First-principles data

Crystal  Symmetry  Theory  ΔH<sub>f</sub> [eV atom⁻¹]
CsRbMgI₄ (cesium rubidium magnesium iodide)  Cmmm, orthorhombic  GGA-PBEsol  -1.49